According to TASK, a single oxygen vacancy with an added NH unit near the amorphous HfO2/amorphous In2O3 heterointerface (at a depth of 2.0 Å in amorphous HfO2 from interface 1) (remark: one site in one model; a metastable level in HSE06; the passivant doesn't stay bonded at the defect; a nearby site is lower; a lower state of another sort isn't counted; includes a wider rearrangement of the stack; the same calculation in HSE06 missed its lab check) has a transition level above valence band of amorphous In2O3 (+5/+4) of 0.19 eV.